gas-phase addition of HF to MoOCl4 to form Mo(OH)Cl4F; transition-state theory with Eckart tunneling on ωB97M-V//ωB97X-D3(BJ) (remark: not checked against measurements; may be far slower at low pressure); base-10 logarithm of the high-pressure-limit probability of reaction per collision at 100 °C -19.8; base-10 logarithm of the high-pressure-limit probability of reaction per collision at 200 °C -16.5; base-10 logarithm of the high-pressure-limit probability of reaction per collision at 300 °C -14.4; base-10 logarithm of the high-pressure-limit probability of reaction per collision at 400 °C -12.8
gas-phase protolysis RhCp(CO)2 + CH3C(O)OH → Rh(CH3C(O)O)(CO)2 + CpH; transition-state theory with Eckart tunneling on ωB97M-V//ωB97X-D3(BJ) (remark: this method missed its lab check on rates; part of the path wasn't followed, so the barrier may be higher); base-10 logarithm of the high-pressure-limit probability of reaction per collision at 100 °C -18.8; base-10 logarithm of the high-pressure-limit probability of reaction per collision at 200 °C -16.2; base-10 logarithm of the high-pressure-limit probability of reaction per collision at 300 °C -14.5; base-10 logarithm of the high-pressure-limit probability of reaction per collision at 400 °C -13.2
formation of SiF3 and SiCl3F from SiF4 and SiCl3 via gas-phase abstraction; transition-state theory with Eckart tunneling on ωB97M-V//ωB97X-D3(BJ); base-10 logarithm of the high-pressure-limit probability of reaction per collision at 100 °C -22.4; base-10 logarithm of the high-pressure-limit probability of reaction per collision at 200 °C -18.6; base-10 logarithm of the high-pressure-limit probability of reaction per collision at 300 °C -16.1; base-10 logarithm of the high-pressure-limit probability of reaction per collision at 400 °C -14.4
homogeneous gas-phase protolytic reaction between SiClF2CH3 and HF producing SiClF3 and CH4; transition-state theory with Eckart tunneling on ωB97M-V//ωB97X-D3(BJ) (remark: this method missed its lab check on rates); base-10 logarithm of the high-pressure-limit probability of reaction per collision at 100 °C -25.1; base-10 logarithm of the high-pressure-limit probability of reaction per collision at 200 °C -20.8; base-10 logarithm of the high-pressure-limit probability of reaction per collision at 300 °C -18.0; base-10 logarithm of the high-pressure-limit probability of reaction per collision at 400 °C -16.0
the gas-phase ligand exchange MoF6 + In(CH3)3 → Mo(CH3)F5 + In(CH3)2F; transition-state theory with Eckart tunneling on ωB97M-V//ωB97X-D3(BJ) (ωB97X-V for some structures) (remark: not checked against measurements; the pair may be trapped as a complex); base-10 logarithm of the high-pressure-limit probability of reaction per collision at 100 °C -10.9; base-10 logarithm of the high-pressure-limit probability of reaction per collision at 200 °C -9.9; base-10 logarithm of the high-pressure-limit probability of reaction per collision at 300 °C -9.2; base-10 logarithm of the high-pressure-limit probability of reaction per collision at 400 °C -8.7
homogeneous gas reaction AlF3 + GeH2 → Al(GeH2F)F2 (bond insertion); transition-state theory with Eckart tunneling on ωB97M-V//ωB97X-D3(BJ) (remark: this method missed its lab check on rates; overstated, as the saddle lies below the reactants; may be far slower at low pressure); base-10 logarithm of the high-pressure-limit probability of reaction per collision at 100 °C 0.0; base-10 logarithm of the high-pressure-limit probability of reaction per collision at 200 °C -0.1; base-10 logarithm of the high-pressure-limit probability of reaction per collision at 300 °C -0.5; base-10 logarithm of the high-pressure-limit probability of reaction per collision at 400 °C -0.9
formation of Co(SiH2Cl)Cl3 from CoCl2 and SiH2Cl2 by gas-phase oxidative addition; transition-state theory with Eckart tunneling on ωB97M-V//ωB97X-D3(BJ) (remark: this method missed its lab check on rates; needs a change of spin, so may be far slower; may be far slower at low pressure; a path in another spin may be far faster); log10 of the reaction probability per collision (100 °C, sextet path, high-pressure limit) -60.3; log10 of the reaction probability per collision (200 °C, sextet path, high-pressure limit) -48.4; log10 of the reaction probability per collision (300 °C, sextet path, high-pressure limit) -40.6; log10 of the reaction probability per collision (400 °C, sextet path, high-pressure limit) -35.1
the gas-phase protolysis Ti(OH)3Br + H2O → Ti(OH)4 + HBr; transition-state theory with Eckart tunneling on ωB97M-V//ωB97X-D3(BJ) (remark: this method missed its lab check on rates); base-10 logarithm of the high-pressure-limit probability of reaction per collision at 100 °C -7.2; base-10 logarithm of the high-pressure-limit probability of reaction per collision at 200 °C -6.7; base-10 logarithm of the high-pressure-limit probability of reaction per collision at 300 °C -6.3; base-10 logarithm of the high-pressure-limit probability of reaction per collision at 400 °C -6.0
gas-phase addition MoO2(pentane-2,4-dionato)2 + HCHO → Mo(HCOO)(pentane-2,4-dionato)2(OH), acac: acetylacetonate; transition-state theory with Eckart tunneling on ωB97M-V//ωB97X-D3(BJ) (remark: not checked against measurements; needs a change of spin, so may be far slower; may be far slower at low pressure; a path in another spin may be far faster); log_10 P_r (reaction probability per collision, triplet path, HPL, 100 °C) -36.1; log_10 P_r (reaction probability per collision, triplet path, HPL, 200 °C) -29.5; log_10 P_r (reaction probability per collision, triplet path, HPL, 300 °C) -25.1; log_10 P_r (reaction probability per collision, triplet path, HPL, 400 °C) -22.0
the gas-phase oxidative addition Ir(hfac)(CO)2 + SiH2Cl2 → IrH(SiHCl2)(hfac)(CO)2, hfac: hexafluoroacetylacetonate; transition-state theory with Eckart tunneling on ωB97M-V//ωB97X-D3(BJ) (remark: this method missed its lab check on rates; may be far slower at low pressure); base-10 logarithm of the high-pressure-limit probability of reaction per collision at 100 °C -12.7; base-10 logarithm of the high-pressure-limit probability of reaction per collision at 200 °C -11.3; base-10 logarithm of the high-pressure-limit probability of reaction per collision at 300 °C -10.4; base-10 logarithm of the high-pressure-limit probability of reaction per collision at 400 °C -9.7